formula	symmetry	functional	surface energy σ [J m⁻²]
Fe5SiB2(001)	I4/mcm	r2SCAN meta-GGA	2.30
Ca2PbY2O4(BO3)2(010)	P2_1/c	r2SCAN meta-GGA	0.89